Calculated properties

formula, symmetry, theory, result
Ce3TaO6Br3, P63/m, r2SCAN+U, mean Bader effective charge QB of Ce 2.26 e; mean Bader effective charge QB of Ta 2.96 e; mean Bader effective charge QB of O -1.28 e; mean Bader effective charge QB of Br -0.68 e
CsK2GaBi2, Ibam, r2SCAN+rVV10, mean Bader effective charge QB of Cs 0.66 e; mean Bader effective charge QB of K 0.75 e; mean Bader effective charge QB of Ga 0.14 e; mean Bader effective charge QB of Bi -1.14 e
C₂₈H₂₂Cl₂N₂, P-1, r2SCAN+rVV10, mean Bader effective charge QB of C 0.05 e; mean Bader effective charge QB of H 0.13 e; mean Bader effective charge QB of N -1.38 e; mean Bader effective charge QB of Cl -0.77 e
NaMg₃H₂As₃O₁₂, C2/c, r2SCAN meta-GGA, mean Bader effective charge QB of Na 0.89 e; mean Bader effective charge QB of Mg 1.78 e; mean Bader effective charge QB of H 0.66 e; mean Bader effective charge QB of As 2.86 e; mean Bader effective charge QB of O -1.34 e
La₂Au₄AlGe₃ (lanthanum gold aluminum germanide), P-4m2, r2SCAN meta-GGA, mean Bader effective charge QB of La 1.63 e; mean Bader effective charge QB of Au -1.24 e; mean Bader effective charge QB of Al 1.63 e; mean Bader effective charge QB of Ge 0.02 e
Hg₄CdF₁₂ (mercury cadmium fluoride), I4/mmm, r2SCAN meta-GGA, mean Bader effective charge QB of Hg 1.52 e; mean Bader effective charge QB of Cd 1.54 e; mean Bader effective charge QB of F -0.64 e
intermetallic Ba₈RhAu₂, C2/m, r2SCAN+rVV10, mean Bader effective charge QB of Ba 0.66 e; mean Bader effective charge QB of Rh -1.97 e; mean Bader effective charge QB of Au -1.58 e
Sr4Sn4O11, P1, r2SCAN meta-GGA, mean Bader effective charge QB of Sr 1.61 e; mean Bader effective charge QB of Sn 2.23 e; mean Bader effective charge QB of O -1.40 e
ScCrB4, Pbam, r2SCAN meta-GGA, mean Bader effective charge QB of Sc 1.69 e; mean Bader effective charge QB of Cr 0.89 e; mean Bader effective charge QB of B -0.64 e
BaNiZn4, Immm, r2SCAN meta-GGA, mean Bader effective charge QB of Ba 1.15 e; mean Bader effective charge QB of Ni -0.43 e; mean Bader effective charge QB of Zn -0.18 e
intermetallic BaSrIr, P2₁/m, r2SCAN+rVV10, mean Bader effective charge QB of Ba 0.70 e; mean Bader effective charge QB of Sr 0.84 e; mean Bader effective charge QB of Ir -1.54 e
NaBiSnCl₆ (sodium bismuth tin chloride), P-31c, r2SCAN+rVV10, mean Bader effective charge QB of Na 0.88 e; mean Bader effective charge QB of Bi 1.76 e; mean Bader effective charge QB of Sn 1.40 e; mean Bader effective charge QB of Cl -0.67 e
AgCsB₂Br₈, P-3, r2SCAN+rVV10, mean Bader effective charge QB of Cs 0.85 e; mean Bader effective charge QB of Ag 0.55 e; mean Bader effective charge QB of B 1.49 e; mean Bader effective charge QB of Br -0.55 e
CaSO3, Ama2, r2SCAN meta-GGA, mean Bader effective charge QB of Ca 1.66 e; mean Bader effective charge QB of S 2.59 e; mean Bader effective charge QB of O -1.42 e
Rb2CuF5, P4/mmm, r2SCAN meta-GGA, mean Bader effective charge QB of Rb 0.92 e; mean Bader effective charge QB of Cu 1.73 e; mean Bader effective charge QB of F -0.71 e
CdBa₂Si₂O₇, P-42₁m, r2SCAN meta-GGA, mean Bader effective charge QB of Ba 1.65 e; mean Bader effective charge QB of Cd 1.31 e; mean Bader effective charge QB of Si 3.30 e; mean Bader effective charge QB of O -1.60 e